Computed values

hexagonal Li3Sb (P63/mmc, hexagonal), (0001) facet, 16.7 Å film; RPBE+D3; conduction band minimum below the vacuum level: 2.32 eV; vs experiment: Li3Sb (hexagonal, P63/mmc): electron affinity = 2.9 eV (n-type)
2H-WTe2, sheet, 1 layer; rVV10; conduction band minimum below the vacuum level: 3.81 eV
antifluorite Li2S, (110) facet, 8.1 Å film; GGA-PBE; conduction band minimum below the vacuum level: 1.80 eV
Pb3 S2 Se1 (I4/mmm, tetragonal), (110) facet, 6.1 Å film; GGA-PBE; conduction band minimum below the vacuum level: 3.03 eV
arsenopyrite FeAsS, (010) facet, 5.6 Å film; GGA-PBE (remark: doubtful); conduction band minimum below the vacuum level: 4.66 eV
orthorhombic tridymite (SiO2) (C2221, orthorhombic), (110) facet, 13.0 Å film; HSE06@PBE; conduction band minimum below the vacuum level: 4.14 eV; vs experiment: SiO2 (amorphous): electron affinity = 0.9 eV (300 K, approximate)
I1 P1 Zn2 (R3m, rhombohedral), sheet, 1 layer; PBE+D3(BJ) (remark: doubtful); conduction band minimum below the vacuum level: 2.76 eV
Ge1 Si1 (Pmma, orthorhombic), (001) facet, 22.2 Å film, hydrogen-capped; GGA-PBEsol; conduction band minimum below the vacuum level: 3.90 eV
rutile TiO2, (001) facet, 5.9 Å film; WC; conduction band minimum below the vacuum level: 4.25 eV; vs experiment: TiO2 (rutile, P42/mnm): electron affinity = 4 eV (single crystal, vacuum-reduced n-type, derived using Au work function 4.9 eV, Au Schottky barrier height)
SnS (tin sulfide) (Pnma, orthorhombic), (010) facet, 6.0 Å film; HSE03; conduction band minimum below the vacuum level: 4.17 eV; vs experiment: SnS (Pnma): electron affinity = 3.65 eV (single crystal, 300 K, XPS and IPES)
Ga1 Se1 Te1 Tl1 (P4/mbm, tetragonal), (100) facet, 12.7 Å film; PW91; conduction band minimum below the vacuum level: 4.75 eV
Br1 Cl1 N2 Ti2 (R3m, rhombohedral), sheet, 1 layer; revPBE (remark: doubtful); conduction band minimum below the vacuum level: 5.05 eV
Ge1 N2 O1 Si1 (P21, monoclinic), (001) facet, 19.3 Å film; HSE06@PBE; conduction band minimum below the vacuum level: 3.21 eV
ZrSnS2Se2 (Pm), sheet, 2 layers; HSE03 (remark: doubtful); conduction band minimum below the vacuum level: 6.16 eV
rock-salt AgCl (Fm-3m), (110) surface, 21.2 Å film; HSE; conduction band minimum below the vacuum level: 4.02 eV; vs experiment: AgCl (Fm-3m): electron affinity = 3 eV
Ge1 Se1, sulfur replacing selenium in a sheet, 1 in 18; HSE06@PBE; conduction band minimum below the vacuum level: 3.15 eV